Crystal & Theory & Energy change on exchange with a top-layer atom [eV] \\
\hline
single Sb atom adsorbed on Cu(100) & r2SCAN+rVV10 & 0.742 \\